Simulation summary

Crystal & Symmetry & Method & Result \\
\hline
AmK$_{5}$O$_{6}$ & C2/m & DFT-r2SCAN & effective density of valence states at 300 K 4.5e+20 per cm³; distance to the next valence band of its spin 0.83 eV; distance to the valence top of the other spin 1.02 eV \\
GaMg$_{2}$Pt$_{2}$ & C2/c & DFT-r2SCAN & interband ε2 (0.5 eV) 71; interband ε2 (0.75 eV) 54; interband ε2 (1 eV) 46; interband ε2 (1.25 eV) 32; interband ε2 (1.5 eV) 20; interband ε2 (2 eV) 14 \\
EuI$_{8}$Pb$_{3}$ & R$\bar{3}$m & r2SCAN+rVV10 & mean Bader basin volume (Pb) 26.9 Å³; mean Bader basin volume (Eu) 21.9 Å³; mean Bader basin volume (I) 50.6 Å³ \\
double perovskite CoMnO$_{6}$Y$_{2}$ & - & DFT-HSE06 & calculated least direct gap 3.04 eV \\